## SiH3CH3* dissociating into SiH2CH3* and H* on Ru/Si-terminated RuSi (CsCl type) (110) precovered with 8.2 CH3 per square nanometre, 0.97 nm² cell
rev-vdW-DF2 results
remark: not checked against measurements; the surface itself rearranges; the layer rearranges into a higher form than its reference, and a lower one may exist
reaction energy for separately adsorbed reactants and products: -0.26 eV

## amorphous In-Ga mixed oxide with a molar In-to-Ga ratio of 2:1, O atom (neighbours In at 2.10 Å (which has 6 O), In at 2.18 Å (6 O), In at 2.20 Å (4 O), In at 2.22 Å (6 O); 2.53 Å from the defect) at interstitial H (charge -1; as H on metal; nearest metals In at 1.8 Å, In at 2.3 Å, Ga at 2.5 Å, In at 3.2 Å and Ga at 3.5 Å)
LAK on r2SCAN geometries results
remark: such values missed their lab check; a learned potential made the glass; usually not the lowest form at this charge
¹⁷O quadrupolar coupling constant C_Q: -1.59 MHz
EFG asymmetry parameter η: 0.52

## elementary step CH3C(CH)OH* + * → CH3C(CH)O* + H* on Ir(100)
harmonic transition-state theory on optB88-vdW//rev-vdW-DF2 results
remark: the same calculation in rev-vdW-DF2 missed its lab check on barriers
log10 of the forward rate constant in s⁻¹ at 200 °C: 10.2
log10 of the forward rate constant in s⁻¹ at 300 °C: 10.8
log10 of the forward rate constant in s⁻¹ at 400 °C: 11.2
log10 of the reverse rate coefficient in s⁻¹ per surface site at 300 °C, for unit coverages of the reacting species: 3.3

## amorphous In-Ga mixed oxide with a molar In-to-Ga ratio of 1:5, O atom (bonded to 3 Ga; 2.80 Å from the defect) at an O vacancy with two H 4.2 and 7.2 Å away (charge +2; as one H on metal and a hydroxyl; the missing O was bonded to 3 Ga; the metals nearest to the vacant site are Ga at 1.9 Å, Ga at 2.2 Å, Ga at 2.3 Å, Ga at 3.0 Å and Ga at 3.0 Å)
HSE06 on r2SCAN geometries results
remark: such values missed their lab check; a learned potential made the glass
¹⁷O quadrupolar coupling constant C_Q: 5.24 MHz

## Q³ α-cristobalite SiO2(101) surface (4.9 SiOH nm⁻²), band of the C-C stretch of CH bonded to two C and Mg (the lower in wavenumber of 2 such; one mode per cell) at the reacting site after the step O-SiMe3* + MgCp2 → O-Mg(C5H5)* + Si(C5H5)Me3 (earlier: SiMe3(NMe2) binds at O-H and loses NMe2 as HNMe2), 1.6 nm² cell
r2SCAN+rVV10 results
remark: such values missed their lab check in r2SCAN+rVV10; the product may have lower forms
wave number (harmonic): 1138 cm⁻¹
harmonic vibrational frequency upon H-to-D isotopic substitution: 1081 cm⁻¹

## H interstitial in amorphous In-Si-O (In:Si = 14:1), 152-atom sample no. 6
HISS + transition-state theory with r2SCAN prefactors results
remark: a learned potential made the glass; the activation energy is too high, to judge by measurements on In-Ga-Zn oxides
log10 of the defect diffusion coefficient in cm²/s for charge state +1 at 100 °C: -20.8
log10 of the defect diffusion coefficient in cm²/s for charge state +1 at 200 °C: -16.3
log10 of the defect diffusion coefficient in cm²/s for charge state +1 at 300 °C: -13.5
log10 of the defect diffusion coefficient in cm²/s for charge state +1 at 400 °C: -11.6

## non-crystalline Ga2O3, O atom (neighbours Ga at 1.83 Å (which has 4 O), Ga at 1.89 Å (5 O), Ga at 2.14 Å (5 O); 1.59 Å from the defect) at an O vacancy (charge +2; the missing O was bonded to 3 Ga; nearest metals Ga at 1.4 Å, Ga at 2.0 Å, Ga at 2.3 Å, Ga at 2.7 Å and Ga at 3.3 Å)
LAK on r2SCAN geometries results
remark: such values missed their lab check; a learned potential made the glass
¹⁷O quadrupolar coupling constant C_Q: 6.00 MHz
EFG asymmetry parameter η: 0.55

## InF3(01-12) surface, ligand transfer F* + SiCl3(CH3) → Cl* + SiFCl2(CH3), which hands Cl to a top In atom (originally bonded to 6 F), 1.17 nm² cell
HSE06-D3(BJ)//r2SCAN+rVV10 results
remark: not checked against measurements
energy of the most stable bound state found, relative to the separated reactants: -1.39 eV
reaction energy from the most strongly bound state found to the separated products: 0.53 eV

## reaction Ni(tmeda)(C2H5)Cl* → Ni(tmeda)(C2H4)Cl* + H* on Ni(111), tmeda: tetramethylethylenediamine
RPBE//rev-vdW-DF2 results
remark: this method puts whole depositions too far uphill
reaction energy for separately adsorbed reactants and products: -0.10 eV

## gas-phase Si(OCH3)4···Zn(C2H5)2 adduct formed prior to ligand exchange to Si(CH2CH3)(OCH3)3 and Zn(C2H5)(CH3O), singlet
r2SCAN-D4//ωB97X-D3(BJ) results
remark: not checked against measurements
enthalpy at 298 K with respect to the infinitely separated reactants: -33.4 kJ/mol

## Ta-substituted R3m InGaZnO4 (In-site fraction 4%, dopant density 4.9×10²⁰ cm⁻³), crystal with Ga and Zn in separate layers, periodic array of neutral dopants, at the undoped r2SCAN lattice, no spin-orbit coupling
TASK on r2SCAN geometries results
remark: the same calculation in HSE06 missed its lab check
rigid-band optical mass m*_opt along c of the undoped crystal at matched electron density: 0.444 m0
conductivity effective mass perpendicular to c (pristine host, rigid-band model, same electron density): 0.415 m0

## hexagonal Ru (P63/mmc, hexagonal), random distribution of Pd on the Ru sublattice, 12.0 per 100 lattice sites
PBEsol results
D_calc: 12.6 g/cm³
volume dilatation referred to a perfect lattice of as many sites (uncertain by no less than 0.5 percentage points): 1.0 %